Simulation summary

Formula & Functional & Remark & Reaction energy (each species adsorbed separately) [eV] \\
\hline
CH$_{3}$CCH(ads) → CH$_{3}$CC(ads) + H(ads) on the Ru(10-15) surface & optB88-vdW//rev-vdW-DF2 & not checked against measurements & -0.56 \\
splitting of surface-bound AlCl into adsorbed aluminum and chlorine atoms on Mo(321) & rev-vdW-DF2 & this method puts whole depositions too far uphill & -0.47 \\